Task: estimate the TASK on r²SCAN geometries result for heavily O-doped GaAlAs2 (P-4m2) with 3.12% substitution on the As sublattice (6.8×10²⁰ cm⁻³) (ordered alloy, periodic array of neutral dopants, at the undoped r2SCAN lattice, site symmetry m, no spin-orbit coupling) (remark: not checked against measurements; another form is close in energy, and other methods may prefer it; one dopant per cell can't show mixed charge states).
Answer: number of mobile carriers per dopant in the bands of the host 0.00

Task: estimate the HSE06 on r²SCAN geometries result for an O atom (bonded to 3 Ga; 2.52 Å from the defect) at interstitial H (charge -1; as a hydroxyl; nearest metals Ga at 2.4 Å, Ga at 2.5 Å, Ga at 2.7 Å, Ga at 2.8 Å and In at 3.2 Å) in non-crystalline In-Ga oxide of metal composition In:Ga = 1:2 (remark: such values missed their lab check; a learned potential made the glass; it may ionize in a larger cell; metals trap two of the electrons, and in HSE06 such forms are almost never as stable as charge +1; the sign means little, as η is near 1).
Answer: ¹⁷O C_Q -4.60 MHz

Q: What does r²SCAN+rVV10 on rescaled r²SCAN geometries give for Br trapped at a vacancy of N in TiAlN2 (I41/amd) (Br next to 3 Al and 3 Ti and 10 N, including the vacancy's formation, Br taken from Br2 gas, removed N referred to the pure element) (remark: not checked against measurements)?
A: The solution energy without ZPE correction is 7.91 eV and the E_sol incl. r2SCAN ZPE is 7.95 eV.

Task: estimate the rev-vdW-DF2 result for H2* dissociation to 2 H* on Al3Ti(110) (Al-terminated, 17.1 Al/nm² precoverage) (1.4 nm² cell) (remark: DFT didn't follow the whole path).
Answer: d(H–H) at the saddle point for the bond being cleaved 1.32 Å, magnitude of the imaginary frequency at the transition state in the rigid-slab approximation 1084 cm⁻¹, net atomic Bader charges summed over the adsorbate in the transition state -0.97 e and zero-point energy correction to the forward activation energy -0.08 eV

Task: estimate the r2SCAN result for Si diffusion via vacancies in CMo2 (Pbcn) (on Mo's site, paired with a vacancy of Mo, axes a < c < b, rich limits set by the pure elements or spontaneous vacancies, ignoring other compounds) (remark: this method missed its lab check; diffusion in real samples may be far faster).
Answer: diffusion activation energy at the equilibrium vacancy concentration under Mo-rich conditions 4.69 eV and diffusion activation energy at the equilibrium vacancy concentration under C-rich conditions 4.44 eV

Q: What does r²SCAN+rVV10 give for one Kr atom on free-standing monolayer h-BN with a triangular 16-atom hole (ten B and six N) whose 12 rim atoms are replaced by O (the relaxed defect's two sides differ, and one is called the upper, in its physisorption well on the upper side)?
A: The guest height above the sheet's central plane is 2.55 Å, the lateral distance from the defect center is 3.00 Å, the Bader charge on Kr is 0.00 e, the shortest guest–sheet Kr–O distance is 3.55 Å, the shortest guest–sheet Kr–B distance is 3.82 Å and the maximum atomic displacement Δr_max within the membrane is 0.07 Å.

Task: estimate the PBEsol on HSE06 geometries result for an N vacancy (charge +3; 1.5 Å into the GaN from the interface at the Ga face (0001) of GaN; nearest its centre are O at 0.2 Å, Ga at 1.8 Å and Ga at 2.0 Å) in a stack of Al2O3 on GaN(0001) (remark: atoms' shifts narrowly missed their lab check; one small model of the interface; the glass has partly ordered; includes a wider rearrangement of the stack; atoms move off their sites).
Answer: defect-induced initial-state N 1s binding-energy shift for one atom 3.2 Å from the defect center (highest value among 4 site types at that distance) 1.04 eV, initial-state N 1s XPS shift produced by the defect at a single atomic site 3.3 Å from its center 0.76 eV and initial-state Ga 2p XPS shift produced by the defect at a single atomic site 3.6 Å from its center 0.72 eV

Task: estimate the HSE06 on r²SCAN+rVV10 geometries result for an α-In2Se3-type monolayer of Ga2Se2Te (Se-Ga-Te-Ga-Se from the bottom) (relaxed from a polar start, fourfold metal below and sixfold above) (remark: not checked against measurements; the polar form is unstable; another form is lower than the polar one).
Answer: calculated energy band gap 0.45 eV

Task: estimate the r2SCAN result for the N–Te complex (N_As–Te_As) in AsGa (charge +1, Cs symmetry, local vibrational mode: the 2nd highest of 3).
Answer: Δω_harm (¹⁴N → ¹⁵N at the defect N) -14.1 cm⁻¹

Q: What does RPBE//rev-vdW-DF2 give for F atom transfer from adsorbed SiClF3 to the Si-terminated Mo5Si3(110) surface, leaving SiClF2* (remark: DFT didn't follow the whole path; the reactant is unbound in this method, so this means little)?
A: The barrier height from the adsorbed reactant to the transition state is 1.07 eV.

Task: estimate the r²SCAN+rVV10 result for ZB AlN containing 25% beryllium and 25% silicon (cation basis) (stress-free, one quasi-random Al24Be12Si12N48 cell) (remark: the same calculation in HSE06 missed its lab check).
Answer: calculated energy band gap (counting any defect levels) 3.10 eV

Task: estimate the rev-vdW-DF2 result for an ordered monolayer of the phosphonic acid C6H7O3P (R-PO(OH)2 → RPO3H* + ½ H2, R = phenyl) on bare TiC(100) surface (4.29 molecules per nm², 2 per cell).
Answer: average number of bonds anchoring the adsorbate to the surface 2 per molecule and mean bond length between adsorbate O and surface Ti 2.06 Å

Task: estimate the BEEF-vdW on rev-vdW-DF2 geometries result for an ordered monolayer of the silanetriol C12H28O3Si (O-H* + R-Si(OH)3 → O-Si(OH)2R* + H2O, R = dodecyl) on hydroxylated rutile SnO2(110), with 4.7 terminal OH and 4.7 bridging OH per nm² (3.11 molecules per nm², 2 per cell) (remark: not checked against measurements; sensitive to the slab's thickness; the silanes aren't cross-linked).
Answer: reaction energy per molecule relative to the uncoated surface and gas-phase molecules (negative = favorable) -1.02 eV

Task: estimate the PBEsol result for the band of the scissor of CH2 bonded to C and Ru (mixed with the C-C stretch of CH2 bonded to C and Ru; antisymmetric deformation of CH3 bonded to C; 2 modes per cell) at the reacting site after the step O-H* + Ru(EtCp)(dmpd) → O-Ru(dmpd)* + EtCpH (dmpd = 2,4-dimethylpentadienyl) on α-cristobalite SiO2(101) surface with 4.9 single silanol groups per nm² (1.6 nm² cell) (remark: not checked against measurements; the product may have lower forms).
Answer: per-cell infrared absorption intensity for light polarized normal to the surface 0.2 km/mol

Q: What does r²SCAN with semicore states give for an O atom (bonded to 2 In, 1 Ga and 1 Zn at 1.92 to 2.25 Å) in a-In–Ga–Zn–O with cation ratio In:Ga:Zn = 4:1:1 (defect-free, quenched sample 7) (remark: such values missed their lab check; a learned potential made the glass)?
A: The ¹⁷O C_Q is -2.36 MHz.

Task: estimate the r2SCAN result for a free-standing 0.79 nm diameter [110] nanowire of CTa (Fm-3m) (14 atoms per repeat, as Ta7C7) (remark: magnetic here, unlike the bulk, perhaps spuriously).
Answer: average relaxation-induced bond strain with respect to the ideal as-cut geometry -3.0 % and greatest width of the nanowire between atomic centres 7.2 Å

Task: estimate the r²SCAN ΔSCF on r²SCAN+rVV10 geometries result for a C atom (in C3H9Si; bonded to 3 H and Si; one of 3 alike) of reacted SiHMe3 (split into C3H9Si (on O) and H (on La)) on unfunctionalized (0001) face of hexagonal La2O3 (coverage 0.83 per nm²) (remark: not checked against measurements; other products may be lower).
Answer: initial-state part of the C 1s shift (relative to C bonded to 3 H and Si in gaseous SiHMe3) 0.19 eV

Q: What does r²SCAN+rVV10//rev-vdW-DF2 give for CH2CHCH2 adsorbed on Ni/Si-terminated NiSi(010) (axes b < a < c) (remark: the same calculation in rev-vdW-DF2 missed its lab check)?
A: The formation energy referenced to gas-phase CH4 and H2 is 1.55 eV.

Task: estimate the HSE06 on r²SCAN geometries result for an O atom (bonded to 2 In and 2 Zn; 2.88 Å from the defect) at an O vacancy holding two H (charge 0; as two H on metals; the missing O was bonded to 3 In and 1 Zn; nearest metals Zn at 2.3 Å, In at 2.3 Å, In at 2.4 Å, In at 2.5 Å and In at 3.0 Å) in a-In–Ga–Zn–O with cation ratio In:Ga:Zn = 1:3:6 (remark: such values missed their lab check; a learned potential made the glass; the sign means little, as η is near 1).
Answer: ¹⁷O C_Q -2.00 MHz

Task: estimate the r2SCAN result for the Pt–Sb complex (Pt_Si–Sb_Si) in Si (in its lowest form at each charge).
Answer: minimum principal component of the elastic dipole tensor, charge state +1, Fermi level at the valence band maximum (positive for expansion) 0.7 eV, median eigenvalue of Pij for q = +1 and EF = Ev (positive = lattice expansion) 0.7 eV and P_max(q = +1, EF = E_VBM), largest eigenvalue of the elastic dipole tensor (positive = expansion) 17.5 eV

Task: estimate the harmonic transition-state theory on rev-vdW-DF2 result for the reaction Rh(EtCp)(chd)* → Rh(EtCp)* + chd* on Rh(211) precovered with 1.1 (EtCp) per nm² (1.78 nm² cell, chd: 1,3-cyclohexadiene) (remark: this method missed its lab check on clean surfaces' barriers; an adsorbate's ring lies on the surface, and has nearly left its metal; DFT didn't follow the whole path; may be too fast, as any rise to the separated fragments isn't counted).
Answer: log10 of the forward rate coefficient in s⁻¹ at 200 °C 11.1, log10 of the forward rate coefficient in s⁻¹ at 300 °C 11.6 and log10 of the forward rate coefficient in s⁻¹ at 400 °C 11.9

Q: What does r²SCAN+rVV10 on rev-vdW-DF2 geometries give for an ordered monolayer of the carboxylic acid C19H38O2 (R-COOH → RCOO* + ½ H2, R = octadecyl) on clean platinum (111) surface (4.28 molecules per nm², 2 per cell) (remark: this kind of calculation missed its lab check; such changes were mostly too negative)?
A: The Φ_coated − Φ_uncoated is -2.01 eV.

Q: What does r²SCAN+rVV10 give for cubic zinc-blende AlN with 25% of the cations substituted by Dy (stress-free, one quasi-random Al36Dy12N48 cell)?
A: The Bader charge of Al (average) is 2.48 e, the Bader charge of Dy (average) is 1.84 e and the Bader charge of N (average) is -2.32 e.

Task: estimate the HSE06 result for Al at an interstitial site in CdMg3Te4 (P-43m) (an ordered alloy) (remark: a lower state may be missing; spin-orbit coupling matters here, and is left out; the host's gap may be too narrow; this method missed its lab check).
Answer: (3+/+) level relative to the valence band maximum 1.13 eV, (3+/+) level's depth below the conduction band minimum 1.63 eV, (+/−) level relative to the valence band maximum 2.49 eV and (+/−) level's depth below the conduction band minimum 0.26 eV

Q: What does HSE06 give for Pd replacing Hf in monoclinic HfO2 (charge -3, spin 1/2, about C1 symmetry, nucleus: Pd with 4 O at 2.09 to 2.26 Å, part of the defect and with the most spin) (remark: transition-metal guests' couplings missed their lab check; the orbital term is left out, and may be large)?
A: The isotropic ¹⁰⁵Pd hyperfine coupling a is 143 MHz and the anisotropic hyperfine parameter b for ¹⁰⁵Pd (A∥ = a + 2b) is 44.1 MHz.

Q: What does HSE06 at r²SCAN's lattice give for the C–Y complex (C_O–Y_Hf) in HfO4Zr (Pc) (polar orthorhombic phase, Hf and Zr in alternate (001) planes, charge +1, at a 3-fold site of O, C1 symmetry)?
A: The average C–O bond length over 2 bonds to the defect C is 1.482 Å.

Q: What does transition-state theory on RPBE give for isolated Pt_ad on Al(111) (biaxial tension, ε = 1.5%) (remark: not checked against measurements; the adatom is metastable, as it's lower once it enters or rearranges the surface; the prefactor is assumed, and may be tenfold off)?
A: The rate constant k_hop(25 °C) per path, easiest direction is 2.2e+11 s⁻¹.

Task: estimate the ωB97M-V//ωB97X-D3(BJ) result for the product complex of the gas-phase abstraction Ru(dmbd)(CO)3 + O → Ru(CH3C(CH2)C(CH2)CH2)(CO)3 + OH (triplet; dmbd: 2,3-dimethylbutadiene) (remark: not checked against measurements).
Answer: enthalpy relative to the separated reactants at 298 K -154.5 kJ/mol

Q: What does r2SCAN give for Nb segregated to the coincidence interface between Mo(001) and TiN(001) (substituting for Mo 1.2 Å from the interface plane, one solute atom per 0.79 nm², matched at 8:9 surface cells, rotated by 45°, TiN strained by -0.7% and -0.7%) (remark: not checked against measurements; an idealized interface, with no sites tried inside the TiN)?
A: The segregation energy from substitutional solution in bulk molybdenum (negative when the solute is bound) is -0.11 eV.

Q: What does PBEsol on HSE06 geometries give for N on O's site next to Ti on Mg's site in MgO (Fm-3m) (charge +2, spin 1/2, about C2v symmetry, nucleus: Mg with 5 O at 2.06 to 2.10 Å and 1 N at 2.25 Å, 2.25 Å from the atom with the most spin) (remark: the isotropic part lacks core polarization)?
A: The ²⁵Mg isotropic hyperfine coupling constant is 1.71 MHz and the ²⁵Mg axial hyperfine parameter b (A∥ = a + 2b) is -0.14 MHz.

Q: What does DD-r²SCAN give for H at an interstitial site in c-AsB (net spin 0 μB at charge +1 and 1 μB at charge 0)?
A: The configuration-coordinate difference ΔQ between the q = +1 and q = 0 equilibrium geometries is 1.47 amu^½ Å and the largest shift in atomic position between the relaxed +1 and 0 charge states is 0.32 Å.

Q: What does harmonic transition-state theory on rev-vdW-DF2 give for the reaction Mo(CH2CHCH2)Cp(CO)2* → Mo(CH2CHCH2)(CO)2* + (Cp)* on Mo(321) precovered with 1.8 (Cp) per nm² (1.67 nm² cell) (remark: this method missed its lab check on clean surfaces' barriers; an adsorbate's ring lies on the surface, and has nearly left its metal; it may split as it lands; the barrier may be far too high, as the path may not begin at the reactant's lowest pose; a lower path, on which other bonds change too, may exist; only an estimate, as no saddle converged; may be too fast, as any rise to the separated fragments isn't counted)?
A: The log10 of the forward rate coefficient in s⁻¹ at 200 °C is -36.5, the log10 of the forward rate coefficient in s⁻¹ at 300 °C is -27.4 and the log10 of the forward rate coefficient in s⁻¹ at 400 °C is -21.0.